MgNa<sub>2</sub>SiO<sub>4</sub> (Pc); r2SCAN meta-GGA; vibrational Helmholtz energy A<sub>vib</sub> at 50 K 76 meV/atom; vibrational Helmholtz energy A<sub>vib</sub> at 100 K 75 meV/atom; vibrational Helmholtz energy A<sub>vib</sub> at 200 K 66 meV/atom; vibrational Helmholtz energy A<sub>vib</sub> at 298 K 51 meV/atom; vibrational Helmholtz energy A<sub>vib</sub> at 600 K -29 meV/atom; vibrational Helmholtz energy A<sub>vib</sub> at 1000 K -190 meV/atom
RhTbSi<sub>3</sub> (I4mm), free holes; HSE06 hybrid DFT; peak relaxation-time-normalized power factor at 300 K 0.13 ×10¹⁰ W/(m K² s); peak relaxation-time-normalized power factor at 600 K 0.50 ×10¹⁰ W/(m K² s); peak relaxation-time-normalized power factor at 900 K 0.71 ×10¹⁰ W/(m K² s)
ScIn(AsO4)2 (I-4m2); r2SCAN meta-GGA; mean on-site interatomic force constant (IFC) for Sc 209 N/m; mean on-site interatomic force constant (IFC) for In 224 N/m; mean on-site interatomic force constant (IFC) for As 785 N/m; mean on-site interatomic force constant (IFC) for O 275 N/m
NbCu<sub>2</sub>AgSe<sub>4</sub> (P-42m); r2SCAN+SOC; ratio of electrical conductivity to relaxation time at 900 K without doping 0.0014 ×10¹⁸ per Ω m s